1. zirconium mononitride [P3̄m1], wavelength: 633, thickness: 10: PBEsol, for the best-conducting or the mean polarisation (remark: above a zero of ε1 at 2.78 eV that is too damped to count) lowest plasmon energy ħω_p (highest-conductivity or averaged polarization) 13.96 eV
2. Cu₃GaS₄ [P222₁]: r²SCAN, for the best-conducting or the mean polarisation lowest plasmon energy ħω_p (highest-conductivity or averaged polarization) 1.88 eV